First-principles data

compound & symmetry & system & method & remark & result \\
\hline
Al6CoCu2Ru & P3m1, No. 156 & Al(Ru)^× center, calculated in a cell of 40 atoms & r2SCAN & - & near-Fermi-level density of states (DOS, window half-width ≈ 0.4 eV) 0.262 states/eV per atom \\
Au2Mg3Zn(101) slab & P4/mmm, No. 123 & thickness t = 9.4 Å & HSE06 & - & WF 3.87 eV \\
C5Ti4Zr2 & R-3m, No. 166 & V(Ti)^× center (site 1 of 2), calculated in a cell of 33 atoms & PBEsol & - & near-Fermi-level density of states (DOS, window half-width ≈ 0.4 eV) 0.436 states/eV per atom \\
Sr2IrPt3Al4 & C222 & Fe substituting for Pt (4-fold site), 1 in 9 & HSE06 & - & near-Fermi-level density of states (DOS, window half-width ≈ 0.4 eV) 0.358 states/eV per atom; spin polarization P close to the Fermi level 1.52 %; net μ_spin per cell 2.254 μB; maximum site-projected spin moment 2.740 μB \\
As2Sr4Te & Fd-3m, No. 227 & Ba(Sr) center, with 3.12% barium & HSE06 & - & a 13.28 Å; doped-site bond distance d_avg, averaged over the 4 nearest neighbours 3.276 Å; change in average atomic volume 0.461 % \\
PdTe4 & P-1, No. 2 & V(Pd)^× center, calculated in a cell of 30 atoms & HSE06+D3(BJ) & - & near-Fermi-level density of states (DOS, window half-width ≈ 0.4 eV) 0.390 states/eV per atom \\
Ag4Cu3Pt & C2/m, No. 12 & - & PET-OMat-S (machine-learned potential) & - & V/N 15.4 Å^3/atom \\
Ir2Ni3Pt2 & C2/m, No. 12 & - & PBEsol+DMFT & - & largest long-lived d-shell local moment in the paramagnetic state 0.348 μB; largest equal-time local magnetic moment of any d shell 1.067 μB; quasi-particle mass in units of the bare band mass 1.472 \\
AuPd2 & I4/mmm, No. 139 & V(Pd)^× center, Pd-rich limit, 27-atom supercell & r2SCAN & - & ΔEf 1.20 eV \\
Ge9C & - & (010) film, about 8 Å thick, with Si for the outermost Ge & r2SCAN & - & electron affinity 4.74 eV \\
Y3Pt2Ni & P4/mmm & - & PBEsol & - & enthalpy of formation -0.89 eV/atom \\
CuO7Rb4Si2 & P-1, No. 2 & - & r2SCAN+D4 & - & maximum site-projected spin moment 0.618 μB \\
GeSbTe & Pnna, No. 52 & 2D sheet, 1 layer thick & rev-vdW-DF2 & - & orientationally averaged effective hole mass (harmonic average) 0.610 m0 \\
cubic AsB & - & Cl(As) center, 1/27 substitution & PBEsol & - & ΔE_sub 3.94 eV \\
F6GaNiTl(11-20) slab & P312, No. 149 & thickness t = 5.2 Å & PET-OMat-S (machine-learned potential) & - & surface formation energy 0.41 J/m² \\
AsCu2Ga6P3Te4 & Fmm2, No. 42 & - & HSE06 & - & mixing energy relative to CuGa3As2Te2 and CuGa3P2Te2 in the P-4m2 structure 0.909 meV per atom \\
Cl6MoNa3 & P-31c, No. 163 & - & BEEF-vdW & - & calculated largest Eg near the Fermi energy 1.938 eV; calculated E_gap (HOMO-LUMO) 1.938 eV \\
CuHfSc(110) slab & I4mm, No. 107 & thickness t = 11.1 Å & BLYP & doubtful: it includes the strain energy of another functional's geometry & surface formation energy 1.22 J/m² \\
Sc2NiPtCu2Sn2 & P-4m2 & - & r2SCAN & - & near-Fermi-level density of states (DOS, window half-width ≈ 0.4 eV) 0.348 states/eV per atom \\
Sc6Zn7 & R-3m, No. 166 & - & MACE-MPA-0 (machine-learned potential) & - & V/N 18.3 Å^3/atom \\
MoTa2V3 & R-3m, No. 166 & Nb(V) center, 1/12 substitution & r2SCAN+rVV10 & - & ΔE_sub 0.61 eV \\
AgAuCl6Fr2(100) slab & I4/mmm, No. 139 & thickness t = 10.9 Å & PBEsol & - & electron affinity 5.19 eV \\
CdHgS3Zn & Pmm2, No. 25 & In(Zn) center (site 2 of 2), 1/4 substitution & r2SCAN+D3(BJ)-ATM & - & ΔE_sub 1.12 eV \\
CdSe2Te2Zn3 & Cm, No. 8 & - & HISS & - & calculated Eg^dir 1.847 eV; orientationally averaged effective hole mass (harmonic average) 0.296 m0 \\
LaP2Rh2(100) slab & I4/mmm, No. 139 & thickness t = 4.1 Å & HSE06 & - & near-Fermi-level density of states (DOS, window half-width ≈ 0.2 eV) 0.622 states/eV per atom \\
HfS2TaTe2 & P3m1, No. 156 & - & r2SCAN+D3(BJ) & - & near-Fermi-level density of states (DOS, window half-width ≈ 0.4 eV) 0.427 states/eV per atom \\
AgPd8(100) slab & I4/mmm, No. 139 & thickness t = 8.3 Å & r2SCAN & - & surface formation energy 1.79 J/m² \\
Mg2O4SnZn & Pmm2, No. 25 & Au(Zn) center, 1/4 substitution & HSE06+D3(BJ) & - & calculated largest Eg near the Fermi energy 0.651 eV; calculated E_gap (HOMO-LUMO) 0.441 eV; net μ_spin per cell 1 μB; maximum site-projected spin moment 0.128 μB \\
F6PdRb(11-20) slab & R-3m, No. 166 & thickness t = 7.7 Å & HSE06 & - & calculated band gap Eg 0.00 eV \\
Al4Ge2La2Ni & I4/mmm, No. 139 & - & PET-OMat-S (machine-learned potential) & - & V/N 20.4 Å^3/atom \\
AuHfTa & P4/nmm, No. 129 & - & PET-OMAD-S (machine-learned potential) & - & min. optical phonon freq. at Γ (imag. as negative) 67.99 1/cm \\
Ca4ClIN2(11-20) slab & R-3m, No. 166 & thickness t = 7.4 Å & PBEsol & - & electron affinity 1.88 eV \\